Computed values

Calculations on orthorhombic CrCo [Pnma, orthorhombic] with RPA@r2SCAN yield a total-energy difference E − E_P4/mmm of 28.86 meV atom⁻¹.
Calculations on cubic ThPb [Pm-3m, cubic] with WC (remark: doubtful: it includes the strain energy of another functional's geometry) yield a total-energy difference E − E_P4/mmm of 101.6 meV atom⁻¹.
With WC, we obtain for tetragonal MgY2Ag [P4mm, tetragonal] (remark: doubtful: it includes the strain energy of another functional's geometry) a total-energy difference E − E_P4/mmm of 77.67 meV atom⁻¹.
With r2SCAN+rVV10, we obtain for cubic AuCu2Al [F-43m, cubic] (remark: doubtful: it includes the strain energy of another functional's geometry) a total-energy difference E − E_P4/mmm of 6.07 meV atom⁻¹.
Calculations on orthorhombic Ag7Cu [Pmmm, orthorhombic] with vdW-DF-cx (remark: doubtful: it includes the strain energy of another functional's geometry) yield a total-energy difference E − E_P4/mmm of 11.80 meV atom⁻¹.
Calculations on cubic Au2CoSn [F-43m, cubic] with HSE06 (remark: doubtful: it includes the strain energy of another functional's geometry) yield a total-energy difference E − E_P4/mmm of -106.2 meV atom⁻¹.
Calculations on rock-salt LaSb [Fm-3m] with RPA@r2SCAN (remark: doubtful: it includes the strain energy of another functional's geometry) yield a total-energy difference E − E_P4/mmm of -343.7 meV atom⁻¹.
Calculations on tetragonal Ti4PdCu [I422, tetragonal] with revTPSS (remark: doubtful: it includes the strain energy of another functional's geometry) yield a total-energy difference E − E_P4/mmm of 128.2 meV atom⁻¹.
With PET-MAD-S 1.6 (machine-learned potential), we obtain for AuSn [Pm-3m] (remark: doubtful) a total-energy difference E − E_P4/mmm of -0.01 meV atom⁻¹.
Calculations on orthorhombic Y2ZnIn [Imm2, orthorhombic] with AM05 (remark: doubtful: it includes the strain energy of another functional's geometry) yield a total-energy difference E − E_P4/mmm of 100.1 meV atom⁻¹.
With WC, we obtain for orthorhombic Ta5Ni [Cmmm, orthorhombic] (remark: doubtful: it includes the strain energy of another functional's geometry) a total-energy difference E − E_P4/mmm of 18.04 meV atom⁻¹.